Computed values

Formula  Space group  System  Method  Result
orthorhombic Hg2Cd4SeSTe4  C222  +1% (001) biaxial strain, out-of-plane dimension fixed  HSE06 hybrid DFT  mean nearest-neighbor separation 2.738 Å; shortest Se nearest-neighbour distance 2.725 Å; longest Se bond length in the first coordination shell 2.725 Å
antiperovskite Sc3InN  Pm-3m  -1.2% biaxial strain in the (111) plane  DFT (PBEsol)  DOS near E_F (about ±0.2 eV) 0.452 states/eV per atom; elastic strain energy 4.378 meV per atom; mean biaxial stress (tension positive) -3.300 GPa